1. ZnPtHfMg (F-43m, #216), under 10 GPa: DFT-PBEsol mean atomic volume 15.6 Å³/atom